Calculated properties

Within r2SCAN on r2SCAN+rVV10 geometries, a surface Si atom (bonded to 3 O, and to F of the adsorbate; 1.7 Å below the adsorbate-free surface's top heavy atom) beside reacted F2 (split into F (on Si) and FHO (with OH from the slab, with no bond to the surface)) on a-SiO2 functionalized with OH at 4.1 groups/nm² (coverage 0.69 per nm²) (remark: one small patch, and a learned potential made the glass; the surface is metastable, as it has a lower form; other products may be lower) is found to have a ground-state partial charge on Si from Bader analysis of 3.24 e and a Bader atomic charge q(Si) in the core-hole final state, hole charge counted of 3.54 e.